InGaS2, two-dimensional crystal, in-plane uniaxial ε = +1.5%, ⊥ shortest lattice translation
functional: PBEsol
average distance from each atom to its closest neighbor: 2.431 Å
height difference Δz between the highest and lowest atoms: 4.891 Å
shortest S nearest-neighbour distance: 2.374 Å
distance from sulfur to the furthest atom in its first coordination sphere: 2.493 Å
in-plane transverse strain: -0.398 %

NbSeS, two-dimensional crystal
functional: PBE
average distance from each atom to its closest neighbor: 2.522 Å
height difference Δz between the highest and lowest atoms: 3.483 Å
unit cell dimension a: 5.889 Å
Nb-site bond length averaged over the 6 nearest neighbours: 2.548 Å

NiO (#166), sheared by +3.6% between the [1-100] and [0001] axes
functional: PBEsol
average distance from each atom to its closest neighbor: 2.043 Å
shortest O nearest-neighbour distance: 2.043 Å
distance from oxygen to the furthest atom in its first coordination sphere: 2.095 Å

skutterudite LaRu4P12, -2.4% equibiaxial strain in (111), other strain components zero
functional: r2SCAN
average distance from each atom to its closest neighbor: 2.310 Å
shortest P nearest-neighbour distance: 2.243 Å
distance from phosphorus to the furthest atom in its first coordination sphere: 2.341 Å

rhombohedral Al4C3 (#166), +4.5% equibiaxial strain in (11-20), other strain components zero
functional: PBEsol
average distance from each atom to its closest neighbor: 2.022 Å
shortest C nearest-neighbour distance: 1.990 Å
distance from carbon to the furthest atom in its first coordination sphere: 2.302 Å

Sc2SeTe2, sheet, +2.4% uniaxial strain in its plane, at right angles to a shortest lattice vector, other dimensions held
functional: PBEsol
average distance from each atom to its closest neighbor: 2.771 Å
height difference Δz between the highest and lowest atoms: 6.565 Å
shortest Sc nearest-neighbour distance: 2.620 Å
distance from scandium to the furthest atom in its first coordination sphere: 3.029 Å

Sc4InN5 (Immm), +1.5% biaxial strain in the (100) plane, other dimensions held
functional: PBEsol
average distance from each atom to its closest neighbor: 2.242 Å
shortest N nearest-neighbour distance: 2.214 Å
distance from nitrogen to the furthest atom in its first coordination sphere: 2.339 Å

CaAg (#63), +1% equibiaxial strain in (001), other strain components zero
functional: r2SCAN
average distance from each atom to its closest neighbor: 3.026 Å
shortest Ag nearest-neighbour distance: 2.848 Å
distance from silver to the furthest atom in its first coordination sphere: 3.266 Å